Calculated properties

formula; symmetry; system; experiment; theory; remark; result
chromium nitride; I4/mmm; -; CrN (orthorhombic, Pnma): ordered moment = 2.4 μB (for Cr); LDA; -; "density of states within about 0.4 eV of the Fermi level 0.824 states/eV per atom; largest spin moment on one atom 2.455 μB"
TiNb₂Mo₄Al; R-3m; -; -; HSE06; -; density of states within about 0.4 eV of the Fermi level 0.759 states/eV per atom
Au₃Cu₅Sn₈; P3m1; neutral gold vacancy (site 1 of 3), 48 atoms/cell; -; BEEF-vdW; -; density of states within about 0.4 eV of the Fermi level 0.363 states/eV per atom
Pt₄PdCu₇; P-3m1; manganese atom occupying a copper lattice site (site 1 of 4), dopant: Mn, 3.57%; -; r²SCAN; -; "density of states within about 0.4 eV of the Fermi level 0.383 states/eV per atom; spin polarisation near the Fermi level -0.68 %; net spin moment of the cell 4.466 μB; largest spin moment on one atom 4.150 μB"
MgLaCoAl₂; P4/mmm; -; -; BEEF-vdW; doubtful: the average over energy may be far from the value at the Fermi level itself, and can even change the other way; density of states within about 0.4 eV of the Fermi level 0.451 states/eV per atom
zirconium monosulfide; P4/nmm; titanium atom occupying a zirconium lattice site, 1 out of 16; -; HISS; -; density of states within about 0.4 eV of the Fermi level 0.438 states/eV per atom
CaMg₈Al₄; C2/m; neutral interstitial magnesium, 26 atoms/cell; -; GGA-PBEsol; -; density of states within about 0.4 eV of the Fermi level 0.401 states/eV per atom
CrMnAs; P4/nmm; titanium atom occupying a manganese lattice site, 1 out of 8; -; optPBE-vdW; doubtful; "density of states within about 0.4 eV of the Fermi level 0.872 states/eV per atom; spin polarisation near the Fermi level -3.63 %; net spin moment of the cell 0.722 μB; largest spin moment on one atom 2.790 μB"